According to DFT (PBEsol), the open step along [11-2] on the (111) surface of Pt (Fm-3m) (6-fold coordinated Pt atom (neighbors within 3.32 Å) on the stepped (132) surface with 5.5 Å wide terraces and unreconstructed single-layer steps) has an outward displacement from the bulk site (normal to the vicinal surface) of -0.22 Å, a mean change in its bond lengths from the bulk of -3.9 % and a centre of its occupied d states (relative to the Fermi level) of -2.54 eV.
At the DFT (PBEsol) level, the A step (close-packed, with a square microfacet) on the Ti-ended (111) surface of TiN (Fm-3m) (unreconstructed, one layer high, from the vicinal (113) surface with terraces 4.3 Å wide, second lowest-energy edge termination in PBEsol at midway chemical potentials, whose least coordinated atom is Ti with 3 neighbours, with 0.33 more N atoms per period than the crystal and its terraces would have, for the N atom with 5 neighbours within 2.53 Å) shows an outward displacement from the bulk site (normal to the vicinal surface) of 0.08 Å and a mean change in its bond lengths from the bulk of -1.7 %.
According to DFT (PBEsol), the step along [1-10] on the (110) surface of Ir (Fm-3m) (average over 11-fold coordinated Ir atoms (neighbors within 3.25 Å) on the stepped (5 5 -1) surface with 9.6 Å wide terraces and unreconstructed single-layer steps) has an outward displacement from the bulk site (normal to the vicinal surface) of 0.06 Å, a mean change in its bond lengths from the bulk of -0.2 % and a centre of its occupied d states (relative to the Fermi level) of -3.68 eV.